Calculated properties

Calculations on HfNb2C2 (Immm) with MACE-MPA-0 (machine-learned potential) yield a lowest optical phonon at the zone centre (negative if imaginary) of 119.6 cm⁻¹. Calculations on Ba1 Ca1 Se4 Sr2 (P2/m) with DFT-LDA (remark: doubtful: it includes the strain energy of another functional's geometry) yield a formation energy of -2.04 eV/atom. With AM05, we obtain for 1T-TiS2 (P-3m1) (+2% uniaxial strain along [11-20]) a density of states within about 0.2 eV of the Fermi level of 0.156 states/eV per atom and a mean Fermi velocity of 2.551 10⁵ m/s. Calculations on Cd1 Hg2 Se4 Te2 Zn3 (Cm) with SG4 (remark: doubtful: it includes the strain energy of another functional's geometry) yield a formation energy of -0.35 eV/atom.